First-principles data

| compound | space group | case | theory | remark | result |
|---|---|---|---|---|---|
| Si-I | - | Au_Si–Al_Si complex, charge 0, spin 1, about C3v symmetry, nucleus: Au with 3 Si at 2.42 Å and 1 Al at 2.56 Å, part of the defect and with the most spin | DD-PBE0 on HSE06 geometries | the ground state is unsure | integrated spin magnetization in the atom's Voronoi volume 0.286 electrons |
| ZrHfO4 | Pc | Y_Hf–La_Hf complex, polar orthorhombic phase, Hf and Zr in alternate (001) planes, charge -1, spin 1/2, about C1 symmetry, nucleus: Hf with 7 O at 2.05 to 2.19 Å, 3.12 Å from the atom with the most spin | HSE06 hybrid DFT | this charge is never the stable one | integrated spin magnetization in the atom's Voronoi volume -0.006 electrons; integrated d spin density inside the atomic PAW sphere -0.005 electrons |
| alpha-Al2O3 | - | Si_Al–Si_Al complex, charge +1, spin 1/2, about C1 symmetry, nucleus: Si with 3 O at 1.70 to 1.73 Å, part of the defect and with the most spin | HSE06 hybrid DFT | this charge is never the stable one | integrated spin magnetization in the atom's Voronoi volume 0.515 electrons; net s-electron spin within the atom's projector augmented-wave sphere 0.244 electrons; p-orbital spin population in the atom's PAW sphere 0.142 electrons; integrated d spin density inside the atomic PAW sphere 0.008 electrons |
| tetragonal GeO2 | - | point defect Tc_Ge, charge 0, spin 3/2, about D2h symmetry, nucleus: Tc with 6 O at 1.97 to 1.98 Å, part of the defect and with the most spin | r2SCAN on HSE06 geometries | - | integrated spin magnetization in the atom's Voronoi volume 2.315 electrons |
| beta-Si3N4 | - | Ti_Si–C_Si complex, charge -1, spin 1/2, about Cs symmetry, nucleus: C with 3 N at 1.34 to 1.41 Å, part of the defect, 2.92 Å from the atom with the most spin | r2SCAN on HSE06 geometries | - | integrated spin magnetization in the atom's Voronoi volume 0.009 electrons |
| 4H-SiC | P63mc | Ta on Si's site, 4H polytype, charge -1, spin 1, on the quasi-cubic site of Si, about C3v symmetry, nucleus: Si with 4 C at 1.86 to 1.91 Å, 3.31 Å from the atom with the most spin, mean of 3 alike | r2SCAN on HSE06 geometries | - | integrated spin magnetization in the atom's Voronoi volume 0.019 electrons |
| cubic Y2O3 | Ia-3 | point defect Sb_Y, charge -3, spin 1/2, on the Y site with 6 O at a mean 2.28 Å, about C2 symmetry, nucleus: Sb with 2 O at 2.15 to 2.16 Å, part of the defect and with the most spin | HSE06 hybrid DFT | this charge is never the stable one | integrated spin magnetization in the atom's Voronoi volume 0.511 electrons; net s-electron spin within the atom's projector augmented-wave sphere -0.003 electrons; p-orbital spin population in the atom's PAW sphere 0.276 electrons; integrated d spin density inside the atomic PAW sphere 0.010 electrons; f component of the site's PAW-sphere spin magnetisation 0.002 electrons |
| zincblende SiGe | - | point defect Y_Si, an ordered alloy, charge 0, spin 1/2, about Cs symmetry, nucleus: Ge with 4 Si at 2.39 to 2.42 Å, 3.19 Å from the atom with the most spin, mean of 2 alike | HSE06 hybrid DFT | sensitive to the k-mesh | integrated spin magnetization in the atom's Voronoi volume 0.022 electrons; net s-electron spin within the atom's projector augmented-wave sphere 0.003 electrons; p-orbital spin population in the atom's PAW sphere 0.005 electrons; integrated d spin density inside the atomic PAW sphere 0.005 electrons |
| zincblende GaAs | F-43m | S_As–N_As complex, charge 0, spin 1/2, about Cs symmetry, nucleus: Ga with 4 As at 2.45 to 2.47 Å, 7.57 Å from the atom with the most spin | PBEsol on HSE06 geometries | this charge is never the stable one; probably depends on the cell's size | integrated spin magnetization in the atom's Voronoi volume 0.013 electrons |
| HfO2 | Pca21 | Zr_Hf–N_O complex, charge 0, spin 1/2, on the O site with 3 Hf at a mean 2.10 Å, about C1 symmetry, nucleus: Zr with 6 O at 2.04 to 2.24 Å and 1 N at 2.19 Å, part of the defect, 2.19 Å from the atom with the most spin | DD-PBE0 on HSE06 geometries | the electron may be partly the host's own | integrated spin magnetization in the atom's Voronoi volume -0.006 electrons |
| zincblende InP | F-43m | point defect Na_In, charge -1, spin 1/2, about C3v symmetry, nucleus: P with 3 In at 2.50 to 2.51 Å and 1 Na at 2.66 Å, 4.55 Å from the atom with the most spin, mean of 3 alike | HSE06 hybrid DFT | - | integrated spin magnetization in the atom's Voronoi volume 0.017 electrons; net s-electron spin within the atom's projector augmented-wave sphere 0.001 electrons; p-orbital spin population in the atom's PAW sphere 0.009 electrons |
| monoclinic ZrO2 | P21/c | Ti_Zr–C_O complex, charge +1, spin 1/2, on the O site with 3 Zr at a mean 2.09 Å, about C1 symmetry, nucleus: Zr with 6 O at 2.04 to 2.28 Å and 1 C at 2.39 Å, 2.39 Å from the atom with the most spin | r2SCAN on HSE06 geometries | this charge is never the stable one | integrated spin magnetization in the atom's Voronoi volume 0.011 electrons |